Simulation summary

Formula; System; Theory; Remark; Zn 2p core-level binding energy shift relative to the Zn average in the defect-free film [eV]
InGaZnO4 (amorphous, quench rate = 270 K/ps); "Zn atom (with a share of the trapped electrons; neighbours O at 1.91, 2.00 and 2.36 Å; nearest metal Zn at 2.50 Å; 1.67 Å from the defect) at an O vacancy holding one H (charge -1; as H on metal; the missing O was bonded to 1 In, 1 Ga and 2 Zn; nearest metals Zn at 1.7 Å, Zn at 1.8 Å, Ga at 1.8 Å, In at 2.6 Å and Zn at 3.3 Å)"; LAK ΔSCF on r2SCAN geometries; "not checked against measurements; a learned potential made the glass; it may ionize in a larger cell; metals trap two of the electrons, and in HSE06 such forms are almost never as stable as charge +1; without the cell's charged background, about 0.2 eV higher per unit of positive charge"; -0.34